Computed values

1. monoclinic HfO$_2$, Mg interstitial defect, net charge +2 e: PBEsol d(Mg–O) to the closest O atom 1.91 Å, spring constant for stretching between magnesium and the closest oxygen atom 8.9 eV/Å², separation of magnesium from its 2nd nearest neighbouring oxygen atom 1.92 Å, Mg–O stretching force constant for the 2nd nearest O atom 8.1 eV/Å², 3rd shortest Mg–O interatomic distance 1.99 Å, Mg–O stretching force constant for the 3rd nearest O atom 4.8 eV/Å²